Simulation summary

With r2SCAN meta-GGA, we obtain for monoclinic HfMoTi2Si4 (space group Pm) an average of the 7 shortest interatomic distances from the Mo site of 2.649 Å.